Computed values

As<sub>3</sub>Ga<sub>5</sub>NP in Imm2, orthorhombic; PBEsol; ΔH<sub>f</sub>: -0.23 eV per atom
Ca<sub>2</sub>MnS<sub>3</sub> in C2/m, monoclinic, 2 GPa; PBEsol; lattice parameter along the a axis: 6.649 Å; length of lattice vector b: 3.821 Å; c-axis lattice parameter: 9.267 Å; crystal density: 3.262 g/cm^3; average nearest-neighbour interatomic distance: 2.664 Å; minimum first-shell coordination distance d<sub>min</sub> of Ca: 2.756 Å
Pt<sub>2</sub>Se<sub>3</sub>TaTe<sub>3</sub> in Cm, monoclinic, 4 GPa; r2SCAN+rVV10; calculated energy band gap: 0.00 eV
AsBrSe in P6<sub>3</sub>mc, hexagonal; r2SCAN+D4; orientationally averaged effective hole mass (harmonic average): 0.773 m_0
Co3GaC in Pm-3m; PBEsol (remark: doubtful: the average over energy may be far from the value at the Fermi level itself, and can even change the other way); DOS within ~0.2 eV of E<sub>F</sub>: 0.552 states/eV per atom
A-La<sub>2</sub>O<sub>3</sub>; PBEsol (remark: doubtful); effective mass of electrons: 1.28 m_0
CoPt5Zn4 in P4/mmm; PBEsol; DOS within ~0.2 eV of E<sub>F</sub>: 0.446 states/eV per atom; spin polarization near the Fermi level: -41.25 %; maximum local spin moment: 1.952 Bohr magnetons; magnetocrystalline anisotropy energy (positive for an easy axis): -0.193 meV atom⁻¹; uniaxial magnetocrystalline anisotropy constant K<sub>u</sub> (positive for easy axis): -2.245 MJ/m³; M<sub>orb</sub> for the most magnetic atomic species: 0.076 Bohr magnetons
Tl2PbGe2Te4 in C2/m, on the lattice of Cs2PbGe2Te4; r2SCAN; average nearest-neighbour interatomic distance: 2.917 Å; mean Tl-site bond distance (CN = 14): 4.109 Å